First-principles data

## amorphous SiO2 with 4.1 OH per nm², reaction O-H* + HfCl4 → O-HfCl3* + HCl at a full inhibitor layer of dichlorodimethylsilane (bound by SiMe2Cl2 + H* → SiC2H6Cl* + HCl; 2.8 per nm²), less one molecule per cell,, 1.45 nm² cell, gas at 10 Pa
transition-state theory on ωB97M-V//r2SCAN+rVV10 results
remark: not checked against measurements; one patch of a glass that a learned potential made; the slab has a lower form; with estimated vibrations
log10 of the net turnover frequency in s⁻¹ at 150 °C, neglecting competing reactions: 2.3
log10 of the net turnover frequency in s⁻¹ at 250 °C, neglecting competing reactions: 1.8
log10 of the net turnover frequency in s⁻¹ at 350 °C, neglecting competing reactions: 1.4